Simulation summary

Q: What does HSE06 + one-dimensional multiphonon theory give for the point defect Agᵢ in baddeleyite-type hafnium oxide (net spin moment: 0 μB for charge +3, 1 μB for charge +2) (remark: the host also self-traps holes; the repulsion is overstated; such values missed their lab check badly, and real capture can be far faster)?
A: The hole capture cross section by direct multiphonon emission at 300 K for the defect in charge state +2 is 1.6e-19 cm², the hole capture cross section by direct multiphonon emission at 150 K for the defect in charge state +2 is 4.8e-21 cm², the hole capture cross section by direct multiphonon emission at 450 K for the defect in charge state +2 is 7.6e-19 cm², the C_p (300 K, direct multiphonon capture, defect charge q = +2 before capture) is 1.1e-12 cm³/s and the apparent activation energy E_σ for hole capture at charge +2, from the cross-section near 300 K is 0.11 eV.